DFT results

| Crystal | Symmetry | Theory | Result | measured |
|---|---|---|---|---|
| ScMn2Si2 | I4/mmm | r2SCAN | ΔH_f -0.58 eV atom⁻¹ | - |
| Na2LiCaCl5 | Cmc2_1 | r2SCAN+rVV10 | average volume per atom 23.1 Å^3/atom | - |
| C11H13F3O7 | P2_1 | r2SCAN+rVV10 shifted to the HSE06 gap | RI at 589 nm (8° from the c axis) 1.49; index of refraction along b at a wavelength of 589 nm 1.52; refractive index nearly perpendicular to (100) at a wavelength of 589 nm 1.57 | - |
| La3Cu2Zn9 | Immm | r2SCAN | lanthanum 5d density of states at the Fermi energy per eV per lanthanum atom 1.27; lanthanum 4f density of states at the Fermi energy per eV per lanthanum atom 0.11; copper 3d density of states at the Fermi energy per eV per copper atom 0.084; zinc 3d density of states at the Fermi energy per eV per zinc atom 0.010 | - |
| C6H5IN2O2 | P-1 | r2SCAN+rVV10 | calculated E_g 1.93 eV | - |
| RbBiS2 | R3m | r2SCAN+rVV10 shifted to the HSE06 gap | index of refraction at 589 nm for light polarized perpendicular to the c-axis 3.12; c-axis refractive index at 589 nm 2.79 | - |
| MgRuRhGe | F-43m | r2SCAN | nearest-neighbour Mg–Rh distance 2.62 Å; nearest-neighbour Mg–Ru distance 2.62 Å; nearest-neighbour Ru–Ge distance 2.62 Å | - |
| C12H12FeN10O2 | P2_1/c | r2SCAN+rVV10 | N 2p PDOS per atom integrated over occupied states 3.1; VBM-referenced center of mass of the occupied N 2p partial DOS -5.52 eV; H 1s PDOS per atom integrated over occupied states 0.6; VBM-referenced center of mass of the occupied H 1s partial DOS -7.58 eV | - |
| ordered Ba0.75Sr0.25Po | Cmmm | r2SCAN+rVV10 | hole effective mass along [001] 0.58 m0; hole effective mass along [010] 0.59 m0; hole effective mass along the a axis 0.60 m0 | - |
| Mn6Si2B | P-62m | r2SCAN | average volume per atom 11.9 Å^3/atom | - |
| ScHfAs2 | I4_1/amd | r2SCAN | density of states at the Fermi level 0.38 per eV per atom | - |
| Na2Mg3Cl8 | R-3m | r2SCAN | electron density-of-states effective mass 0.40 m0; effective density of states in the conduction band at room temperature 6.4e+18 cm⁻³; energy difference between the first and second conduction bands 1.43 eV; effective mass (holes) 4.7 m0; hole density-of-states effective mass 14 m0; effective density of states in the valence band at room temperature 1.4e+21 cm⁻³ | - |
| Na3AuIn2 | Fd-3m | r2SCAN | gold 5d density of states at the Fermi energy per eV per gold atom 0.091; indium 5s density of states at the Fermi energy per eV per indium atom 0.15; indium 5p density of states at the Fermi energy per eV per indium atom 0.70 | - |
| NaH2PO4 | P21/c | r2SCAN | ΔH_f -1.92 eV atom⁻¹ | formation enthalpy -1536.8 kJ/mol (298 K) |
| Ba2Ag3Zn2 | C2/m | r2SCAN | average volume per atom 26.7 Å^3/atom | - |
| Cu2PS5 | P1 | r2SCAN+rVV10 shifted to the HSE06 gap | calculated E_onset − E_g 0.11 eV; photon energy at which the direct absorption coefficient reaches 10 μm⁻¹ 1.16 eV; photovoltaic efficiency limit of a 0.5 μm film from direct optical transitions 29.3 % | - |